Calculated properties

Pd4Au5, (100) film, about 8 Å thick ({110} on the underlying cubic axes) | MGGAC | calculated band gap: 0.00 eV
tetragonal Mn2FePdNi2 [#99], (110) face, 7.7 Å film | BEEF-vdW | density of states within about 0.2 eV of the Fermi level: 0.743 states/eV per atom | spin polarisation near the Fermi level: -54.29 % | largest spin moment on one atom: 4.037 μB
cubic WCrFeAl [#216] | r2SCAN | density of states within about 0.2 eV of the Fermi level: 0.704 states/eV per atom | mean Fermi velocity: 2.157 10⁵ m/s | spin polarisation near the Fermi level: -97.13 % | elastic constant C44: 152.3 GPa | largest spin moment on one atom: 0.985 μB
Sc4RuRh2Sn [R-3m], neutral Sn-on-Sc antisite (14-fold site), 32-atom cell | HSE06 | density of states within about 0.4 eV of the Fermi level: 0.355 states/eV per atom